{"compound": "Fe1 Li4 O6 Sb1", "space_group": "C2", "system": "at 300 K", "method": "r²SCAN+U", "cutoff frequency for 50% of the phonon heat transport in 100 nm grains [cm^-1]": 76, "cutoff frequency for 90% of the phonon heat transport in 100 nm grains [cm^-1]": 274}
{"compound": "Co1 Ge1 O4 Zn1", "space_group": "P4₁22", "system": "at 300 K", "method": "r²SCAN+U", "cutoff frequency for 50% of the phonon heat transport in 100 nm grains [cm^-1]": 87, "cutoff frequency for 90% of the phonon heat transport in 100 nm grains [cm^-1]": 202}
{"compound": "W3MoTe6Se2", "space_group": "P-6m2", "system": "at 600 K", "method": "r²SCAN+rVV10", "cutoff frequency for 50% of the phonon heat transport in 100 nm grains [cm^-1]": 63, "cutoff frequency for 90% of the phonon heat transport in 100 nm grains [cm^-1]": 109}
{"compound": "Pt1 Se4 Sn1", "space_group": "C2/m", "system": "at 600 K", "method": "r²SCAN+rVV10", "cutoff frequency for 50% of the phonon heat transport in 100 nm grains [cm^-1]": 63, "cutoff frequency for 90% of the phonon heat transport in 100 nm grains [cm^-1]": 115}